Computed values

Formula, System, Functional, Remark, Thermochemical threshold energy at 0 K [eV]
gas-phase dissociative electron attachment e⁻ + BMe(OMe) → BMe + OCH3⁻, -, r2SCAN-D4//ωB97X-D3(BJ), not checked against measurements, 3.48
the gas-phase dissociative ionization e⁻ + MnOF → MnO + F⁺ + 2 e⁻, -, CCSD(T)//ωB97X-D3(BJ), not checked against measurements, 22.20
gas-phase dissociative ionization e⁻ + Sn(OH)(Me-amd) → Sn(OH) + Me-amd⁺ (rearranged) + 2 e⁻, "Me-amd: N,N'-dimethylacetamidinato", ωB97M-V//ωB97X-D3(BJ), not checked against measurements, 11.66
gas-phase ion-pair formation e⁻ + GeMe(OMe)3 → Ge(OMe)3⁺ + CH3⁻ + e⁻, -, r2SCAN-D4//ωB97X-D3(BJ), not checked against measurements, 10.42